DFT results

CsGaPH in P3m1 was studied in PBEsol, where its energy of formation equals -0.4 eV per atom. ordered CoSn$_{1.5}$Si$_{0.5}$ in Pn$\bar{3}$m, no. 224 was studied in PBEsol (remark: doubtful: the cell and its end members may not have kept one structure), where its energy of mixing from CoSi2 and CoSn2 in the Fm-3m structure equals 139.8 meV/atom. Na2In4ICl5 in C2/m was studied in SCAN (remark: doubtful: it includes the strain energy of another functional's geometry), where its energy of formation equals -1.2 eV per atom. Mg$_6$HfO$_8$ in Fm$\bar{3}$m, no. 225 was studied in mBJ, where its hole mass (harmonic mean over directions) equals 2.496 m_e. Within PET-MAD-S 1.6 (machine-learned potential), CaZnAl in P$\bar{6}$2m, no. 189 is found to have a shear modulus (Hill average) of 36.31 GPa, a Young's modulus (Hill average) of 89.56 GPa, an elastic constant C11 of 95.92 GPa, an elastic constant C12 of 28.34 GPa, an elastic constant C13 of 41.16 GPa and an elastic constant C33 of 90.96 GPa. Lu$_2$NBi in P4/nmm, no. 129 (with the lattice vectors of La$_2$NBi) was studied in MACE-MPA-0 (machine-learned potential) (remark: without LO-TO splitting), where its top optical phonon equals 491 cm⁻¹. Within mBJ, Sn$_2$Ge$_3$SiN$_8$ in R3m, no. 160 is found to have a mean electron mass of 0.24 electron masses. Within PBEsol, In$_3$NAsSb in P3m1, no. 156 (uniaxially strained by -1% along [1$\bar{1}$00]) is found to have a volume of 25 Å³ per atom. Mo4AlPt3 in Amm2 was studied in r2SCAN+SOC, where its energy of formation equals -0.3 eV per atom. Within r2SCAN-L, PtNiCuAl$_3$ in P4mm, no. 99 is found to have a volume of 13 Å³ per atom. EuZn$_2$GaSi in I4mm, no. 107 was studied in PBEsol, where its density equals 7.064 g/cm³, its mean distance to the nearest neighbour equals 2.591 Å, its lattice constant a equals 4.125 Å, its lattice constant c equals 10.52 Å and its mean distance from the Eu site to its 16 nearest neighbours equals 3.249 Å. TiGeAs in P4/nmm was studied in r²SCAN, where its energy of formation equals -0.6 eV per atom. YScCSe in P$\bar{6}$m2, no. 187 was studied in HSE06, where its lowest optical phonon at the zone centre (negative if imaginary) equals 81.81 cm⁻¹. B2 PtAl in Pm-3m was studied in PBEsol, where its volume equals 14 Å³ per atom. Within LDA, Ga2Al2N3P in Cmm2 is found to have a lowest optical phonon at the zone centre (negative if imaginary) of 152.3 cm⁻¹. Within r²SCAN, Sr$_3$Hf$_3$Sb$_2$P$_4$ in P$\bar{1}$, no. 2 (with the lattice vectors of Ba$_3$Hf$_3$Sb$_2$P$_4$) is found to have a density of states within about 0.4 eV of the Fermi level of 0.151 states/eV per atom. Within PBEsol, Al$_3$P$_2$As in P$\bar{4}$m2, no. 115 is found to have a mean electron mass of 0.30 electron masses. Within r²SCAN, Rb$_2$CsIrCl$_6$ in I4/m, no. 87 is found to have a volume of 33 Å³ per atom. Within MACE-MPA-0 (machine-learned potential), Y2Mn2Ga in Cmmm is found to have a volume of 20 Å³ per atom. ZnGdPtGe2 in I-4m2 was studied in HSE06, where its theoretical band gap equals 0.0 eV. TaWAu$_8$ in Cmmm, no. 65 was studied in EAM (force field), where its volume equals 17 Å³ per atom. OsHBr6 in C2/m (at 4 GPa) was studied in mBEEF, where its net moment equals 0.0 μB per atom. MoIr$_5$ in Cmmm, no. 65 (pressure: 16 GPa) was studied in r²SCAN, where its density of states within about 0.2 eV of the Fermi level equals 0.652 states/eV per atom. CdIn$_2$SnAs$_4$ in I$\bar{4}$2m, no. 121 was studied in rev-vdW-DF2, where its volume equals 30 Å³ per atom.